First-principles data

| Crystal | System | Theory | Remark | Result |
|---|---|---|---|---|
| gaseous Me-amd⁺ | singlet, rearranged, cation of: the neutral radical of the N,N'-dimethylacetamidinato ligand | ωB97M-V//ωB97X-D3(BJ) | - | ΔE_elec(triplet − singlet) 0.53 eV |
| Si–C bond cleavage in the SiC or SiCO cluster model SiF₃-CH₂SiH₃ by F⁻ in aqueous solution | 3 extra explicit H2O, [etchant] = 1 M, associative pathway | LC-ωPBE-D3(BJ)/SMD//B3LYP-D4 | this method missed its lab check | largest free energy barrier at 25 °C measured from the reactants or any preceding minimum 121.6 kJ/mol; log₁₀(k_TST/s⁻¹) per bond (25 °C, [etchant] = 1 M) -8.5 |
| phosphorus-substituted AlN in the wurtzite structure at an anion-site concentration of 8.33% | unstrained single-domain Al₄₈P₄N₄₄ supercell | r2SCAN+rVV10 | this method missed its lab check | d33 piezoelectric coefficient 5.4 pm/V; d31 piezoelectric coefficient -2.1 pm/V; d15 piezoelectric coefficient -2.6 pm/V; d33,f (clamped film, along c) 4.27 pm/V |
| gaseous YBr | - | ωB97M(2)//PBE0-D3(BJ) | - | S–T gap (positive when the singlet is lower) 64.8 kJ/mol |
| gas-phase dissociative ionization e⁻ + Hguan → (CH3)2CHNHC(N(CH3)2)NC(CH3)2⁺ + H + 2 e⁻ | parent molecule: N,N'-diisopropyl-N'',N''-dimethylguanidine | PBE0-D3(BJ)//ωB97X-D3(BJ) | - | minimum energy thermochemically required for the reaction at 0 K 7.82 eV |
| an O vacancy near the interface of SiO2 on 4H-SiC(11-20) | 2.0 Å into the amorphous SiO2 from interface 1, at a site bonded to 2 Si, Fermi level at the VBM of 4H-SiC, against O2 molecules | HISS | one site in one model; the defect moves or rebonds away from this site; a nearby site is lower; a lower state of another sort isn't counted; not converged with the cell's size; not checked against measurements | defect formation energy E_f for q = -2 11.82 eV |
| aqueous cleavage of the Si-N bond of Si(NH2)3-N(SiH3)2 (a cluster model of silicon nitride) by water (helped by NH4⁺) | 3 extra explicit H2O, [etchant] = 1 M, associative pathway | LC-ωPBE-D3(BJ)/SMD//B3LYP-D4 | this method missed its lab check; probably overstates the barrier, as another protonated group would leave first; another path, with a much lower barrier, may be taken instead; ωB97M-V's Si-N barriers are far below those from measured etch rates | largest free energy barrier at 25 °C measured from the reactants or any preceding minimum 76.7 kJ/mol; log₁₀(k_TST/s⁻¹) per bond (25 °C, [etchant] = 1 M) -0.6 |
| the reaction NbI5(g) + 2 SiHCl3(g) + 9/2 H2(g) → NbSi2(s) + 6 HCl(g) + 5 HI(g) | - | rev-vdW-DF2 | this method missed its lab check, putting depositions too far uphill | electronic energy change of the reaction, ΔE 6.09 eV; reaction free energy ΔG(T = 200 °C, p_i = 1 bar for each gas) 3.52 eV; reaction free energy ΔG(T = 300 °C, p_i = 1 bar for each gas) 3.02 eV; reaction free energy ΔG(T = 400 °C, p_i = 1 bar for each gas) 2.53 eV |
| SiO2 on relaxed Si0.75Ge0.25(001) | Ge atom (bonded to 4 Si at 2.37 to 2.40 Å; 2.5 Å into the Si0.75Ge0.25 from the interface) in a stack | r2SCAN ΔSCF on HSE06 geometries | atoms' shifts narrowly missed their lab check; one small model of the interface; the alloy is an ordered stand-in | ΔE_B(Ge 2p) referenced to the average line position inside the Si₀.₇₅Ge₀.₂₅ -0.14 eV |
| bare AlN(101̄0) following fluorine adsorption, 13.0 × 10¹⁴ cm⁻² F added | 0.93 nm^2 surface supercell | HSE06//r2SCAN+rVV10 | a rebuilt layer, which a real surface needn't reach; not fully relaxed | E_HOMO of the slab's top half (vs. vacuum level) -6.61 eV; lowest unoccupied eigenvalue of the upper half of the slab, aligned to the vacuum level -3.59 eV |
| amorphous indium-zinc oxide (1:1 In:Zn) | Zn atom (bonded to 5 O; 2.82 Å from the defect) at an O vacancy (charge 0; the missing O was bonded to 3 In and 1 Zn; nearest metals Zn at 1.8 Å, In at 2.0 Å, In at 2.5 Å, In at 2.7 Å and Zn at 2.8 Å) | r²SCAN | such values missed their lab check; a learned potential made the glass; the sign means little, as η is near 1 | ⁶⁷Zn quadrupolar coupling constant C_Q -15.0 MHz; η_Q 0.99 |
| hexagonal lanthanum sesquioxide | Mn-for-La substitution (Mn_La), overall spin moment 2 μB when the defect charge is +4, 1 μB when it is +3 | DD-r2SCAN | the spin is unsure; may be a broken-symmetry spin state; the host also self-traps holes; such barriers missed their lab check, and real ones can be far lower | height of the crossing point above the initial-state minimum in the configuration coordinate diagram, hole capture at q = +3 0.01 eV; Marcus barrier for hole capture in charge state +3 0.01 eV |
| bare Ru(0001) surface | reaction SiCl4 → SiCl3* + Cl* (dissociative adsorption), periodic surface cell, 1.01 nm² | transition-state theory on r2SCAN+rVV10 | this method missed its lab check on barriers | lg(k/s⁻¹), adsorbed state → TS, at 100 °C 9.5; lg(k/s⁻¹), adsorbed state → TS, at 200 °C 10.2; lg(k/s⁻¹), adsorbed state → TS, at 300 °C 10.6; lg(k/s⁻¹), adsorbed state → TS, at 400 °C 10.9 |
| β-Si₃N₄(0001) functionalized with Si-H (6.0 nm⁻²) and NH (6.0 nm⁻²) | reaction N-H* + SiMe3(NMe2) → N-SiMe3* + HNMe2 (SiMe3(NMe2) = (dimethylamino)trimethylsilane), simulation cell cross-section 1.50 nm² | optB88-vdW//r2SCAN+rVV10 | not checked against measurements | adsorbed-product state energy with respect to the isolated reactants -0.17 eV; net reaction energy with reactants and products at infinite separation 0.25 eV; desorption energy E_des of the gas-phase product 0.42 eV |
| beta-gallium sesquioxide | Te-for-O substitution (Te_O), 4-fold Ga-coordinated O site, mean distance 2.01 Å, total magnetic moment 0 μB for q = +6 and 1 μB for q = +5, metastable configuration for q = +5 | HSE06 + one-dimensional multiphonon theory | it has rearranged away from the named sites; the same atoms are lower as another defect; one charge is never the lowest (negative U); an unsure charge correction; one vibration describes it poorly; from an extrapolated curve; such values missed their lab check badly, and real capture can be far faster | σ_n(T = 300 K) for direct multiphonon capture of an electron at a defect of charge +6 2.4e-14 cm²; σ_n(T = 150 K) for direct multiphonon capture of an electron at a defect of charge +6 3.7e-14 cm²; σ_n(T = 450 K) for direct multiphonon capture of an electron at a defect of charge +6 2.2e-14 cm²; electron capture coefficient C_n at 300 K by direct multiphonon capture, initial charge state +6 5.4e-07 cm³/s; E_σ for electron capture near 300 K, initial charge state q = +6 -0.01 eV |
| amorphous InGaZnO4 of low density (5.24 g/cm³) | O atom (bonded to 2 Ga and 1 Zn at 1.84 to 2.06 Å), defect-free, quenched sample 8 | HSE06 on r2SCAN geometries | such values missed their lab check; a learned potential made the glass | C_Q(¹⁷O) 6.00 MHz |
| gaseous IrF2Cl2⁻ | triplet, anion of: dichlorodifluoroiridium | ωB97M-V//ωB97X-D3(BJ) | the singlet is spin-contaminated, so the true gap is probably about twice this | ΔE(triplet → singlet) excluding zero-point energy 0.36 eV |
| bare, unpassivated (0001) surface of the α polymorph of Al₂O₃ | surface O atom (bonded to 3 Al, and to Ti of the adsorbate; level with the adsorbate-free surface's top heavy atom; one of 3 alike) beside reacted TiI4 (split into I3Ti (on Al and O) and I (on Al)), 0.73 nm⁻² coverage | PBEsol ΔSCF on r2SCAN+rVV10 geometries | its lab check passed, but had no case like this; other products may be lower; less sure, as electrons probably drifted into a level that the hole pulls down | oxygen 1s ionisation energy referred to the adsorbate-free surface's vacuum level after calibration against a single measured line 536.65 eV; O 1s relative binding energy (substrate line set to zero) 1.19 eV |
| CHCHCCHCH* on Si-terminated NiSi₂(111) | - | rev-vdW-DF2 | this method missed its lab check | reaction energy of formation from gaseous CH₄ and gaseous H₂ 5.75 eV |
| bare C54-TiSi2(001) | reaction RuCp2 → C10H9Ru* + H* (by C-H scission, with further changes of bonds; RuCp2 = bis(cyclopentadienyl)ruthenium), 1.57 nm² cell, gas at 10 Pa | transition-state theory on rev-vdW-DF2//r2SCAN+rVV10 | this method missed its lab check on sticking probabilities; a higher saddle may lie on the way; includes a rearrangement of the surface; other bonds change too; the adsorbed molecule has a nearly broken bond; the slab has a lower form | log10 of the site-normalised net rate (s⁻¹) at 150 °C, parallel reactions not considered 4.2; log10 of the site-normalised net rate (s⁻¹) at 250 °C, parallel reactions not considered 4.2; log10 of the site-normalised net rate (s⁻¹) at 350 °C, parallel reactions not considered 4.1; log10 of the site-normalised net rate (s⁻¹) at 450 °C, parallel reactions not considered 4.1 |
| the second transition state in the aqueous cleavage of the Si-O bond of Si(OH)3-OB(OH)2 (a cluster model of borosilicate glass) by HF | 3 further explicit waters, etchant at 1 mol/L, associative path; at this point: H transfer | B3LYP-D4/C-PCM | - | Si–O distance to the leaving group 1.840 Å; imaginary frequency (absolute value) 545 cm⁻¹ |
| antipolar Pbca phase of Hf₀.₅Zr₀.₅O₂ with 6.25% of the cations replaced by Al, another 3.12% by Ce and 1.56% of the O atoms removed for charge compensation | zero pressure, one Zr₁₅Hf₁₄Al₂CeO₆₃ SQS | HSE06 on r2SCAN+rVV10 geometries | not checked against measurements | calculated energy band gap (counting any defect levels) 3.7 eV |
| gaseous CFI2 | name: fluorodiiodomethyl radical | ωB97X-D3(BJ) | - | harmonic vibrational wavenumber (mode 1 of 6, in increasing order) 122 cm⁻¹; harmonic vibrational wavenumber (mode 2 of 6, in increasing order) 282 cm⁻¹; harmonic vibrational wavenumber (mode 3 of 6, in increasing order) 318 cm⁻¹; harmonic vibrational wavenumber (mode 4 of 6, in increasing order) 386 cm⁻¹; harmonic vibrational wavenumber (mode 5 of 6, in increasing order) 800 cm⁻¹; harmonic vibrational wavenumber (mode 6 of 6, in increasing order) 1173 cm⁻¹ |
| tetragonal zirconium(IV) oxide | Re-for-Zr substitution (Re_Zr) | r²SCAN | - | nearest-neighbour distance d_NN of Re (neighbour: O), charge -1 2.09 Å; distance of the Re atom from the lattice site, charge -1 0.00 Å |